Computed values

- In2GaAlAs4 [R3m], neutral Al-on-In antisite (site 1 of 2), 32-atom cell: r2SCAN calculated max. energy gap near E<sub>F</sub> 0.498 eV, calculated gap between the highest occupied and lowest unoccupied levels 0.498 eV
- Mg<sub>6</sub>LaIn<sub>2</sub> [P4/mmm], neutral La monovacancy, 36-atom cell, from the pure elements: r2SCAN energy of formation 3.44 eV
- In<sub>4</sub>Ga<sub>3</sub>P<sub>6</sub>As [Imm2], S substituting for P (site 6 of 6), 1 in 12: PBEsol energy of substitution 0.22 eV
- HfNiGa [P-62m], (10-10) facet, 5.9 Å film: HSE06 (remark: doubtful: it includes the strain energy of another functional's geometry) γ<sub>surf</sub> 2.40 J/m²
- KCrS<sub>2</sub> [R3m], Pb substituting for Cr, 1 in 7: PBEsol net spin magnetic moment per cell 17 Bohr magnetons, largest single-site spin moment (m<sub>max</sub>) 2.771 Bohr magnetons
- SrHOBr [C2/m]: PBEsol unit-cell edge length a 10.97 Å, lattice parameter b 4.246 Å, c-axis lattice parameter 7.252 Å
- ZrTiTa2N4 [Pmm2], Mo substituting for Ti, 1 in 4: PBEsol electronic density of states near the Fermi level (within about 0.4 eV) 0.339 states/eV per atom
- Ge<sub>2</sub>O<sub>3</sub>, S substituting for O in a sheet, 1 in 18: r2SCAN unit-cell edge length a 4.909 Å, thickness d from the bottommost to the topmost atom 4.260 Å, ⟨d<sub>NN</sub>⟩ (dopant site, 3-fold coordination) 2.350 Å, areal strain based on area per atom 2.124 %
- TlGeSbBr6 [P312], neutral Li interstitial, 27-atom cell, from the pure elements: r2SCAN energy of formation -0.89 eV
- CdZn<sub>2</sub>STe<sub>2</sub> [I-4m2], (100) facet, 6.3 Å film: r2SCAN+D3(BJ)-ATM electron affinity χ 3.83 eV
- Mg<sub>6</sub>TiO<sub>8</sub> [Fm-3m], Sb substituting for Mg, 1 in 24: r2SCAN energy of substitution 7.96 eV
- Cd<sub>2</sub>Zn<sub>2</sub>SSe<sub>3</sub> [Amm2], Bi substituting for Se (site 2 of 2), 1 in 12: HSE06 (remark: doubtful: it includes the strain energy of another functional's geometry) energy of substitution 2.93 eV
- MnAu<sub>3</sub> [P6<sub>3</sub>/mmc], (0001) facet, 11.7 Å film: rev-vdW-DF2 (remark: not the ground state) calculated energy gap 0.00 eV
- In2PAs [Pca21], (100) surface, 10.9 Å film: r2SCAN avg. NN distance r<sub>NN</sub> 2.541 Å, film thickness (nucleus to nucleus) 9.612 Å, min. internuclear distance 2.466 Å
- Sr3ScIn12 [P4/mmm], Pb substituting for In (site 3 of 5), 1 in 24: PBEsol unit-cell edge length a 4.700 Å, c-axis lattice parameter 18.73 Å, ⟨d<sub>NN</sub>⟩ (dopant site, 12-fold coordination) 3.402 Å, volume change per atom 0.771 %
- Ga<sub>2</sub>AsSb [Pmn2<sub>1</sub>]: HSE06 unit-cell edge length a 4.182 Å, lattice parameter b 16.72 Å, c-axis lattice parameter 5.906 Å, ρ 5.406 g/cm^3, avg. NN distance r<sub>NN</sub> 2.511 Å, min. internuclear distance 2.461 Å